Calculated properties

## VGa3O7 [R3m]
r²SCAN results
remark: signs depend on the cell's orientation
ions' part of the Pockels coefficient (r33): -2.04 pm/V
ions' part of the Pockels coefficient (r22): 0.45 pm/V
ions' part of the Pockels coefficient (r51): 0.42 pm/V
ions' part of the Pockels coefficient (r13): 0.16 pm/V

## Sr2MgAs2 [Cmc21]
r2SCAN and r2SCAN+rVV10 results
remark: signs depend on the cell's orientation
ions' part of the Pockels coefficient (r23): 1.00 pm/V
ions' part of the Pockels coefficient (r42): 0.67 pm/V
ions' part of the Pockels coefficient (r33): -1.21 pm/V
ions' part of the Pockels coefficient (r13): 0.56 pm/V
ions' part of the Pockels coefficient (r51): 0.08 pm/V

## Sr3Ga3Ge2NbO14 [P321]
r²SCAN results
remark: signs depend on the cell's orientation
ions' part of the Pockels coefficient (r11): 0.19 pm/V
ions' part of the Pockels coefficient (r41): 0.13 pm/V

## CaAu2SnSe4 [I222]
r2SCAN and r2SCAN+rVV10 results
remark: signs depend on the cell's orientation
ions' part of the Pockels coefficient (r52): -0.29 pm/V
ions' part of the Pockels coefficient (r63): 1.93 pm/V
ions' part of the Pockels coefficient (r41): 1.40 pm/V